First-principles data

crystal; symmetry; functional; result
Mg3Cu2Al7; R-3m; DFT (r2SCAN); "spectral extent of optical hyperbolicity 0.00 eV; mean interband ε″ (800–2500 nm) 71"
CoFeAlO4; P4_1; r²SCAN+U; average volume per atom 10 Å^3/atom
IrSbSe4; C2/m; r²SCAN+rVV10; "valence band DOS mass 1.3 m_e; effective density of states at the valence band edge at room temperature 3.8e+19 per cm³; splitting of the top two valence bands 0.30 eV"
LaAgSe2; P2_12_12_1; r²SCAN+rVV10; "shortest Ag–Se bond length 2.69 Å; shortest La–Se bond length 2.94 Å"